DFT results

An ordered monolayer of the amine C4H11N (R-NH2 → RNH2*, R = butyl) on clean Cu(110) was studied in BEEF-vdW on rev-vdW-DF2 geometries (remark: this kind of calculation missed its lab check), where its surface coverage that minimizes the energy per molecule (out of 3.72, 4.46 and 5.58) equals 3.72 molecules/nm².
Within r2SCAN-D4//ωB97X-D3(BJ), the gas-phase dissociative electron attachment e⁻ + SeH(NHtBu) → Se(NHtBu) + H⁻ (remark: not checked against measurements) is found to have a thermochemical reaction threshold ΔE(0 K) of 1.95 eV.
Within LAK on r2SCAN geometries, an O atom (bonded to 2 In, 1 Ga and 1 Zn at 1.87 to 2.23 Å) in amorphous In-Ga-Zn oxide (In:Ga:Zn = 3:2:1) (defect-free, quenched sample 5) (remark: such values missed their lab check; a learned potential made the glass) is found to have a ¹⁷O quadrupolar coupling constant C_Q of -2.77 MHz.
Within ωB97X-D3(BJ), the entrance-channel complex of the gas-phase Sc(C2H5)Br2 + Zn(C2H5)2 → Sc(C2H5)2Br + Zn(C2H5)Br exchange reaction (singlet state) is found to have a Sc-H MBO (additional reactant–reactant bond) of 0.13, a C–Zn distance for the extra bond between the two reactants of 2.22 Å, a C-Zn MBO (additional reactant–reactant bond) of 0.45 and a net Hirshfeld charge on the first reactant moiety of -0.13 e.
B trapped at a vacancy of Ti in Ti2AlN (P63/mmc) (B next to 4 Al and 5 Ti, one Al atom moved from its own site to a site of Ti, including the vacancy's formation, B taken from B2H6 with release of H2, removed Ti referred to the pure element) was studied in PBEsol on rescaled r2SCAN geometries (remark: not checked against measurements), where its dissolution energy neglecting zero-point vibrations equals 4.23 eV and its energy of solution corrected for zero-point vibrations using r2SCAN frequencies equals 3.84 eV.
The Sc–Al complex (Sc_Hf–Al_Hf) in monoclinic HfO2 (charge -1, spin 1/2, about C1 symmetry, nucleus: Hf with 7 O at 2.03 to 2.29 Å, 2.12 Å from the atom with the most spin) was studied in PBEsol on HSE06 geometries (remark: this charge is never the stable one), where its net unpaired spin inside the atomic Voronoi polyhedron equals -0.011 electrons.
Within HSE06, a Ga atom (bonded to 4 O at 1.80 to 1.89 Å; 1.2 Å from the defect's centre; 0.8 Å into the amorphous InGaZnO4 from the interface) at an O vacancy with added 2 H (charge +4; 1.9 Å into the amorphous InGaZnO4 from the interface) in a stack of amorphous Al2O3 on amorphous InGaZnO4 (remark: one small model of the interface; includes a wider rearrangement of the stack; atoms move off their sites; the passivant doesn't stay bonded at the defect) is found to have a ground-state Ga partial charge from intrinsic atomic orbitals of 1.19 e.
Within HSE06 ΔSCF on r2SCAN geometries, a Ga atom (neighbours O at 1.82, 1.86, 1.89 and 1.94 Å; nearest metal In at 3.01 Å; 1.73 Å from the defect) at an O vacancy (charge +2; the missing O was bonded to 3 Ga; nearest metals Ga at 1.7 Å, Ga at 2.3 Å, Ga at 2.3 Å, Ga at 3.4 Å and Ga at 3.6 Å) in a-In–Ga–Zn–O with cation ratio In:Ga:Zn = 1:4:1 (remark: not checked against measurements; a learned potential made the glass; without the cell's charged background, about 0.2 eV higher per unit of positive charge) is found to have a Ga 2p binding energy relative to the average for gallium in the defect-free film of 0.41 eV.
Within r2SCAN with half a core hole, an O atom (neighbours In at 2.13 Å (which has 5 O), In at 2.22 Å (5 O), In at 2.25 Å (5 O), In at 2.31 Å (6 O); 2.76 Å from the defect) at an O vacancy (charge +2; the missing O was bonded to 3 In; nearest metals In at 2.2 Å, In at 2.2 Å, In at 2.8 Å, In at 3.3 Å and In at 3.6 Å) in amorphous indium-zinc oxide (2:1 In:Zn) (remark: such values missed their lab check; a learned potential made the glass; includes a lasting rearrangement of the glass) is found to have a ΔE_onset (O K-edge XAS, relative to the same atom without the defect) of -0.63 eV and an E_centroid(with defect) − E_centroid(without defect) for the same atom's O K-edge absorption of -0.04 eV.
An ordered monolayer of the alkene C20H40 (Ge-H* + R-CH=CH2 → Ge-CH2CH2R*, R = octadecyl) on hydrogen-terminated germanium (111) surface with a single hydrogen atom on every outermost germanium atom was studied in optB88-vdW on rev-vdW-DF2 geometries (remark: not checked against measurements; a small difference, which magnifies errors), where its incremental reaction energy per added molecule (3.61 → 4.81 nm⁻², negative if exothermic) equals -3.7 eV.
Br_S-doped HfS2 (P-3m1) at 1.04% site fraction, 3.1×10²⁰ Br/cm³ (periodically doped bulk layered solid, neutral dopants, cell held at the pristine r2SCAN+rVV10 size and shape, no spin-orbit interaction) was studied in LAK on r2SCAN+rVV10 geometries (remark: not checked against measurements), where its band velocity at the Fermi surface normalized to the undoped band's (corrected for the dopant array's band folding) equals 0.97, its unfolded spectral weight at the Fermi level equals 78 %, its relative Br weight in the band's Fermi-surface states equals 0.2 % and its host band weight on the substitution site before doping (at the Fermi surface) equals 0.2 %.
Be on Al's site next to a vacancy of N in wurtzite AlN (P63mc) (charge -1, spin 1/2, about Cs symmetry, nucleus: Be with 3 N at 1.71 to 1.72 Å, part of the defect, 3.39 Å from the atom with the most spin) was studied in r2SCAN on HSE06 geometries, where its A_iso(⁹Be) equals 0.35 MHz, its ⁹Be dipolar HFC constant A_dip (A∥ = A_iso + 2A_dip) equals -0.15 MHz, its quadrupole interaction constant eQV_zz/h for ⁹Be equals 1.86 MHz and its net unpaired spin inside the atomic Voronoi polyhedron equals 0.002 electrons.
the reaction Si2H6* + Cl* → SiH3SiH2* + HCl* on Si-terminated NbSi2(10-12) precovered with 9.1 Cl per nm² (1.53 nm² cell) was studied in harmonic transition-state theory on rev-vdW-DF2 (remark: this method missed its lab check on clean surfaces' barriers; the surface itself rearranges; the layer rearranges into a lower form than its reference; an adsorbed state may be short-lived; it may split as it lands; the layer rearranges into a higher form than its reference, and a lower one may exist; the layer has a lower arrangement that the search missed; the barrier may be too high, as the path starts above the reactants' lowest state; the search may have missed a lower arrangement of the layer; may include a further rebuilding of the surface), where its base-10 logarithm of the per-site forward rate constant in s⁻¹ at 200 °C and unit coverages equals -12.1, its base-10 logarithm of the per-site forward rate constant in s⁻¹ at 300 °C and unit coverages equals -7.9 and its base-10 logarithm of the per-site forward rate constant in s⁻¹ at 400 °C and unit coverages equals -5.0.
The band of the Si-O stretch of OH bonded to Si (mixed with the motion of the slab's own bonds; bend of OH bonded to Si; 2 modes per cell) at the reacting site before the step O-SiMe3* + MgCp2 → O-Mg(C5H5)* + Si(C5H5)Me3 (earlier: SiMe3(NMe2) binds at O-H and loses NMe2 as HNMe2) on α-cristobalite SiO2(101) surface with 4.9 single silanol groups per nm² (slab model with a cell area of 1.6 nm²) was studied in PBEsol (remark: not checked against measurements; rough, from few k-points), where its per-cell infrared absorption intensity summed over x and y in the surface plane equals 170 km/mol.
Within r2SCAN+rVV10 with PBEsol's Born charges and ε∞, 8-formula-unit perovskite SrHfO3 supercell with 1 La_Sr and 1 K_Sr (lowest-energy config. found, stress = 0, SG Pm, pseudocubic a ≤ b ≤ c, single domain, 0 K, const. strain) (remark: not checked against measurements) is found to have a large-signal permittivity along b over ±1 MV/cm of 28.7, an induced polarization along b at 1 MV/cm (stiffer sense) of 2.45 μC/cm², an energy stored per unit volume in a 1 MV/cm field along the stiffer of the ±b directions of 1.22 J/cm³, an induced polarization ΔP at E = 1 MV/cm in the more polarizable sense of b of 2.46 μC/cm² and an energy stored per unit volume in a 1 MV/cm field along the softer of the ±b directions of 1.23 J/cm³.
Os on Zn's site in wurtzite ZnO (P63mc) (charge +1, spin 3/2, about Cs symmetry, nucleus: Zn with 4 O at 1.95 to 1.97 Å, 3.53 Å from the atom with the most spin, mean of 2 alike) was studied in DD-PBE0 on HSE06 geometries (remark: the ground state is unsure; the isotropic part lacks core polarization), where its isotropic hyperfine coupling constant of ⁶⁷Zn equals 3.24 MHz and its b(⁶⁷Zn) (hyperfine convention A∥ = a + 2b) equals 0.23 MHz.
Within B3LYP-D4/C-PCM, the second intermediate in the aqueous cleavage of the Hf-N bond of Hf(OH)3-NHHf(OH)3 (a cluster model of the oxidised surface of a nitride of Hf) by HF2⁻ (3 further explicit waters, etchant at 1 mol/L, a path on which the metal first binds the new group; at this point: with the bond whole and a new group other than water on the metal) is found to have an internuclear distance of the scissile Hf–N bond to the leaving group of 2.259 Å.
Within HISS, a Ga dangling bond with three N back-bonds plus an added F atom near the interface between Si3N4 and the polar faces of Al0.25Ga0.75N (in Al0.25Ga0.75N, 0.6 Å from the metal-polar Al0.25Ga0.75N(0001)/Si3N4 interface (no. 1)) (remark: one site in one model; the site was built around H, so may be tight; a lower structure may be missing; the passivant also bonds to other atoms; not checked against measurements) is found to have a passivation reaction energy Er (products minus reactants) using F2 molecules as the reference, with the Fermi level halfway between the Al0.25Ga0.75N band edges of -4.60 eV and an energy of passivation by HF with release of 1/2 H2 (exothermic if negative), Fermi level at mid-gap of Al0.25Ga0.75N of -1.56 eV.
Within r2SCAN, a vanadium-for-Rh substitution in RhSi (#62) is found to have a V Bader charge of 1.02 e, a local magnetic moment on V of 1.73 μB, a relaxation volume of 1.7 Å3, a minimum V-Si distance of 2.47 Å and a minimum V-Rh distance of 2.81 Å.
Within rev-vdW-DF2, the band of the less bonded N-H stretch of hydrogen-bonded NH2 bonded to Hf and Si (one mode per cell) at the reacting site after the step N-H* + HfCl4 → N-HfCl3* + HCl on β-Si3N4(0001) with 6.0 NH2 and 6.0 NH per nm² (1.5 nm² cell) (remark: the product may have lower forms) is found to have an average interatomic distance in the bonds that stretch of 1.027 Å.
Within r2SCAN, O on Se's site next to a vacancy of Se in 2H-WSe2 (P63/mmc) (2H polytype, at the measured lattice, charge 0, C3v symmetry, local vibrational mode: the highest of 2) is found to have a ν_harm(¹⁸O) − ν_harm(¹⁶O) for isotopic substitution of the defect O of -30.2 cm^-1.
Within r2SCAN with a full core hole, an O atom (of a hydroxyl; neighbours In at 2.14 Å (which has 5 O), In at 2.17 Å (6 O); H at 0.966 Å; 0.97 Å from the defect) at interstitial H (charge +1; as a hydroxyl; nearest metals In at 2.8 Å, Zn at 2.8 Å, In at 2.9 Å, Ga at 3.4 Å and In at 3.7 Å) in amorphous In-Ga-Zn oxide (In:Ga:Zn = 10:1:1) (1 eV broadening, energy scale calibrated to ZnO's measured peak) (remark: not checked against measurements; a learned potential made the glass; includes a lasting rearrangement of the glass) is found to have an O K-edge σ_abs at peak 1 of 4 of 1.07 Mb, an O K-edge XANES peak height (absolute cross section, 2nd of 4 peaks) of 1.12 Mb, a peak absorption cross section σ_peak at the oxygen K edge (3rd peak out of 4) of 0.75 Mb and an O K-edge XAS intensity at the top of peak 4 of 4 (as a cross section) of 0.37 Mb.
Co(iPr-dad)2 adsorbed on Si-terminated CoSi2(111) precovered with 5.4 Cl per nm² (1.49 nm² cell, iPr-dad: 1,4-diisopropyl-1,4-diazabutadiene) was studied in rev-vdW-DF2, where its Bader net charge Q_ads equals 0.83 e, its work-function difference between the surface with and without the adsorbate equals -1.32 eV and its highest harmonic wavenumber of the adsorbate equals 3106 cm^-1.
The C–Al complex (C_Si–Al_Si) in β-SiC (3C polytype, charge 0, spin 1/2, about Cs symmetry, nucleus: Al with 4 C at 1.95 to 2.19 Å, part of the defect, 2.19 Å from the atom with the most spin) was studied in DD-PBE0 on HSE06 geometries (remark: the isotropic part lacks core polarization), where its isotropic ²⁷Al HFCC equals -37.1 MHz and its ²⁷Al anisotropic hyperfine constant b (A∥ = a + 2b) equals 11.7 MHz.